Computed values

Q: What does LAK on r²SCAN geometries give for an O atom (bonded to 2 In, 1 Ga and 1 Zn; 3.82 Å from the defect) at an O vacancy (charge 0; the missing O was bonded to 3 In and 1 Ga; nearest metals In at 1.5 Å, In at 2.1 Å, In at 2.4 Å, Ga at 2.8 Å and In at 3.7 Å) in a-InGaZnO$_{4}$ model prepared by cooling at 270 K/ps (remark: such values missed their lab check; a learned potential made the glass)?
A: The electric quadrupole coupling constant C_Q of the O-17 nucleus is 3.33 MHz.